Computed values

Fe2 Ge1 La1 in P6_3/mmc / AM05 / density of states within about 0.2 eV of the Fermi level: 0.678 states/eV per atom / spin polarisation near the Fermi level: 3.04 % / largest spin moment on one atom: 1.368 μB
GeSb2Se2Te2 in R-3m / PBEsol / lowest optical phonon at the zone centre (negative if imaginary): -68.43 cm⁻¹
Sr2Ir in C2/m / r²SCAN / density of states within about 0.2 eV of the Fermi level: 0.541 states/eV per atom / energy relative to the Fm-3m structure: -53.11 meV/atom
rhombohedral perovskite KNbO3 / MN15 / computed smallest direct gap: 6.390 eV